First-principles data

Ga₄Al₃MnCo₈ (Pm3̄m, #221) by HSEsol (remark: doubtful: it includes the strain energy of another functional's geometry) -> mixing energy relative to Co₂MnGa and Co₂AlGa in the Fm3̄m structure -17.85 meV per atom